Simulation summary

bare W(110) versus amorphous SiO2 with 4.1 OH per nm², initial uptake of HfCl4 after the inhibitor 1,3-dimethylimidazol-2-ylidene (100 Pa; a full layer wherever it stays), precursor at 10 Pa by transition-state theory on rev-vdW-DF2//r2SCAN+rVV10 (no better than guessing on published processes) (remark: this method missed its lab check on sticking probabilities; first steps on ideal surfaces, not a film's selectivity; one patch of a glass that a learned potential made; the limits are for a further step that takes 1 s or no time; the slab has a lower form; this approach missed its lab check on selectivity; uptake on SiO2 may be too high; uptake on W(110) is rough) -> lower bound on the base-10 logarithm of the uptake rate on W(110) relative to SiO₂ at 150 °C -16.3, lower bound on the base-10 logarithm of the uptake rate on W(110) relative to SiO₂ at 250 °C -16.6, lower bound on the base-10 logarithm of the uptake rate on W(110) relative to SiO₂ at 350 °C -15.8, upper limit of log10(R_W(110)/R_SiO₂) for uptake at 150 °C -7.5, upper limit of log10(R_W(110)/R_SiO₂) for uptake at 250 °C -7.0, upper limit of log10(R_W(110)/R_SiO₂) for uptake at 350 °C -5.5